Simulation summary

monoclinic palladous sulfate in Cc / r2SCAN+rVV10 / elastic constant C$_{11}$: 135 GPa / elastic constant C$_{12}$: 52.1 GPa / elastic constant C$_{13}$: 5.5 GPa / elastic constant C$_{22}$: 133 GPa / elastic constant C$_{23}$: 4.7 GPa / elastic constant C$_{33}$: 31.5 GPa
triclinic NiV$_9$O$_{15}$ in P-1 / r2SCAN+U / elastic constant C$_{45}$: 1.6 GPa / elastic constant C$_{46}$: -2.5 GPa / elastic constant C$_{56}$: -0.1 GPa
monoclinic ordered CoSn$_{0.5}$Ge$_{0.5}$ in P2$_1$/c / r2SCAN / elastic constant C$_{11}$: 171 GPa / elastic constant C$_{12}$: 94.3 GPa / elastic constant C$_{13}$: 129 GPa / elastic constant C$_{22}$: 198 GPa / elastic constant C$_{23}$: 145 GPa / elastic constant C$_{33}$: 252 GPa
BaZnMnF7 in P21/c / r2SCAN+U / elastic constant C$_{11}$: 80.7 GPa / elastic constant C$_{12}$: 49.7 GPa / elastic constant C$_{13}$: 44.0 GPa / elastic constant C$_{22}$: 106 GPa / elastic constant C$_{23}$: 43.4 GPa / elastic constant C$_{33}$: 110 GPa
triclinic SrAg$_2$SnSe$_3$S in P1 / r2SCAN+rVV10 / elastic constant C$_{44}$: 14.0 GPa / elastic constant C$_{55}$: 10.2 GPa / elastic constant C$_{66}$: 18.7 GPa / elastic constant C$_{14}$: -0.1 GPa / elastic constant C$_{15}$: -0.4 GPa / elastic constant C$_{16}$: 8.1 GPa
graftonite-type Mn3(PO4)2 in P21/c / r2SCAN+U / elastic constant C$_{11}$: 120 GPa / elastic constant C$_{12}$: 63.2 GPa / elastic constant C$_{13}$: 52.9 GPa / elastic constant C$_{22}$: 114 GPa / elastic constant C$_{23}$: 64.6 GPa / elastic constant C$_{33}$: 161 GPa
monoclinic CaPtInSn in C2/m / r2SCAN / elastic constant C$_{44}$: 64.2 GPa / elastic constant C$_{55}$: 44.2 GPa / elastic constant C$_{66}$: 34.2 GPa / elastic constant C$_{15}$: 1.6 GPa / elastic constant C$_{25}$: 4.6 GPa / elastic constant C$_{35}$: 0.8 GPa
orthorhombic LaFe$_2$GeC in Cmcm / r2SCAN / elastic constant C$_{11}$: 194 GPa / elastic constant C$_{12}$: 56.1 GPa / elastic constant C$_{13}$: 96.2 GPa / elastic constant C$_{22}$: 211 GPa / elastic constant C$_{23}$: 39.8 GPa / elastic constant C$_{33}$: 177 GPa
monoclinic Sr$_2$ScF$_7$ in P2$_1$/c / r2SCAN / elastic constant C$_{46}$: 2.1 GPa
orthorhombic MnPd$_3$Au$_2$ in Cmmm / r2SCAN / elastic constant C$_{44}$: 76.5 GPa / elastic constant C$_{55}$: 81.7 GPa / elastic constant C$_{66}$: 49.2 GPa
monoclinic YCoIn in C2/m / r2SCAN / elastic constant C$_{46}$: 5.9 GPa
Mg3Cu in Pnma / r2SCAN / elastic constant C$_{11}$: 68.4 GPa / elastic constant C$_{12}$: 47.0 GPa / elastic constant C$_{13}$: 40.2 GPa / elastic constant C$_{22}$: 86.3 GPa / elastic constant C$_{23}$: 26.4 GPa / elastic constant C$_{33}$: 90.0 GPa